Simulation summary

interstitial hydrogen near the interfaces of SiO2 on the polar basal faces of 4H-SiC, 2.0 Å into the amorphous SiO2 from interface 2, the C face, (000-1), of 4H-SiC against SiO2, bonded to 1 O at charge +1, bonded to 1 C at charge -1 by TASK (remark: one site in one model; a metastable level in HSE06; the H stays a proton, with its electrons on the stack's own atoms; its depth differs with its charge; the same calculation in HSE06 missed its lab check) → position of the 0/-1 charge transition level relative to the valence-band maximum of 4H-SiC 0.90 eV